Simulation summary

Calculations on Ge on Se's site in rock-salt PbSe [Fm-3m] with r2SCAN+rVV10 (remark: this charge state isn't settled) yield a nearest-neighbour distance d$_{NN}$ of Ge (neighbour: Se), charge +4 of 2.52 angstrom, an off-centre displacement of the Ge atom at charge +4 of 2.37 angstrom, a nearest-neighbour distance d$_{NN}$ of Ge (neighbour: Pb), charge -2 of 2.87 angstrom and an off-centre displacement of the Ge atom at charge -2 of 0.00 angstrom.